Relaxed structures from a DFT study of MeOH adsorbed on fluorinated monoclinic ZrO2(001), with 7.5 bridging F per nm²

They can include metastable forms and reference structures, such as a clean host or a free molecule. Learned potentials proposed many of the starting structures, and made any amorphous part.

A slab (CF16H4O57Zr32), relaxed in r2SCAN+rVV10 with the first 28 atoms held:
110
Lattice="10.2553 0 0 0 10.4642 0 0 0 27" pbc="T T F"
F 4.083 1.177 5
F 9.21 1.177 5.001
F 4.082 6.41 5.001
F 9.21 6.41 5
O 4.286 3.775 5.25
O 9.414 3.775 5.249
O 4.287 9.007 5.25
O 9.413 9.007 5.25
F 1.43 0.992 5.605
F 6.557 0.99 5.606
F 1.429 6.222 5.605
F 6.558 6.223 5.606
Zr 3.063 4.962 6.159
Zr 8.192 4.962 6.159
Zr 3.063 10.194 6.159
Zr 8.191 10.194 6.16
Zr 0.015 2.413 6.381
Zr 5.142 2.413 6.381
Zr 0.015 7.645 6.381
Zr 5.143 7.645 6.382
O 1.687 3.578 6.772
O 6.816 3.578 6.772
O 1.687 8.81 6.772
O 6.815 8.811 6.773
O 3.662 1.249 7.48
O 8.789 1.249 7.48
O 3.662 6.481 7.479
O 8.79 6.48 7.48
O 4.07 3.918 7.794
O 9.201 3.919 7.793
O 4.068 9.151 7.8
O 9.202 9.152 7.797
O 0.893 1.598 8.283
O 6.018 1.601 8.278
O 0.892 6.832 8.277
O 6.02 6.833 8.276
Zr 2.493 2.803 8.704
Zr 7.622 2.798 8.699
Zr 2.488 8.037 8.709
Zr 7.622 8.032 8.702
Zr 4.766 0.23 9.133
Zr 9.903 0.224 9.141
Zr 4.762 5.463 9.131
Zr 9.892 5.46 9.13
O 1.282 4.241 9.496
O 6.413 4.244 9.488
O 1.292 9.476 9.512
O 6.421 9.483 9.484
O 3.195 1.335 10.097
O 8.33 1.332 10.089
O 3.193 6.571 10.089
O 8.326 6.565 10.083
O 3.647 3.886 10.384
O 8.777 3.881 10.381
O 3.659 9.123 10.403
O 8.786 9.113 10.391
O 0.433 0.964 11.006
O 5.562 0.966 10.982
O 0.437 6.207 10.982
O 5.556 6.202 10.978
Zr 2.089 4.99 11.341
Zr 7.211 4.993 11.329
Zr 7.214 10.215 11.336
Zr 2.108 10.229 11.378
Zr 4.339 2.408 11.775
Zr 9.475 2.42 11.768
Zr 4.352 7.659 11.777
Zr 9.5 7.657 11.772
O 6.006 8.792 12.148
O 0.826 3.611 12.184
O 5.961 3.611 12.176
O 0.863 8.833 12.196
O 2.753 1.317 12.719
O 7.879 1.304 12.695
O 2.766 6.54 12.693
O 7.916 6.531 12.683
O 3.188 3.978 12.98
O 8.32 3.974 12.971
O 3.227 9.221 13.029
O 8.34 9.213 12.99
O 5.121 1.684 13.673
O 10.212 1.692 13.742
O 0.02 6.901 13.725
O 5.161 6.857 13.699
Zr 6.818 2.799 14.043
Zr 1.685 2.795 14.078
Zr 1.721 8.045 14.095
Zr 6.855 7.987 14.058
Zr 8.873 0.261 14.333
Zr 3.773 5.495 14.317
Zr 8.921 5.485 14.316
Zr 3.792 0.304 14.454
F 5.465 9.405 14.737
F 5.444 4.244 14.842
F 0.295 9.503 14.828
F 0.326 4.268 14.859
O 7.682 6.634 15.244
O 2.559 6.673 15.247
O 2.433 1.433 15.267
O 7.547 1.375 15.252
F 7.927 3.974 15.448
F 2.805 4.009 15.469
F 7.91 9.229 15.477
F 2.753 9.255 15.512
H 5.928 0.746 16.173
O 4.966 0.811 16.345
H 5.191 2.795 16.964
C 4.712 1.87 17.288
H 3.637 2.012 17.318
H 5.092 1.573 18.266
